TiAg in P-3m1 by DFT-PBEsol → basal-plane ρλ 15.56 10⁻¹⁶ Ω m², ρλ figure of merit for c-axis transport 15.65 10⁻¹⁶ Ω m²
Ru3Cu in P-6m2 by DFT (r2SCAN) → basal-plane ρλ 5.488 10⁻¹⁶ Ω m², ρλ figure of merit for c-axis transport 9.604 10⁻¹⁶ Ω m²